Computed values

1. isolated Ru adatom on Co(0001) with 25% Pd in the top layer: transition-state theory on RPBE (remark: not checked against measurements; the added element's arrangement is assumed) Γ_hop per path in the easiest direction at 25 °C 0.011 s⁻¹, Γ_hop per path in the easiest direction at 100 °C 10 s⁻¹, Γ_hop per path in the easiest direction at 250 °C 24000 s⁻¹, Γ_hop per path in the easiest direction at 400 °C 1.7e+06 s⁻¹
2. isolated Mo adatom on Cu(111) with 25% Pb in the top layer: transition-state theory on PBEsol with r2SCAN+rVV10's prefactor (remark: not checked against measurements; the adatom is metastable, as it's lower once it enters or rearranges the surface; functionals disagree on its spin; the added element's arrangement is assumed) Γ_hop per path in the easiest direction at 25 °C 2.2 s⁻¹, Γ_hop per path in the easiest direction at 100 °C 560 s⁻¹, Γ_hop per path in the easiest direction at 250 °C 310000 s⁻¹, Γ_hop per path in the easiest direction at 400 °C 1e+07 s⁻¹
3. nickel adatom on molybdenum (110): transition-state theory on PBEsol with r2SCAN+rVV10's prefactor (remark: the same calculation in r2SCAN+rVV10 missed its lab check on barriers) Γ_hop per path in the easiest direction at 25 °C 47000 s⁻¹, Γ_hop per path in the easiest direction at 100 °C 1.5e+06 s⁻¹, Γ_hop per path in the easiest direction at 250 °C 7.8e+07 s⁻¹, Γ_hop per path in the easiest direction at 400 °C 6.9e+08 s⁻¹
4. platinum adatom on ruthenium (0001): transition-state theory on RPBE with r2SCAN+rVV10's prefactor (remark: the same calculation in r2SCAN+rVV10 missed its lab check on barriers) Γ_hop per path in the easiest direction at 25 °C 2e+08 s⁻¹, Γ_hop per path in the easiest direction at 100 °C 1.3e+09 s⁻¹, Γ_hop per path in the easiest direction at 250 °C 1e+10 s⁻¹, Γ_hop per path in the easiest direction at 400 °C 3.3e+10 s⁻¹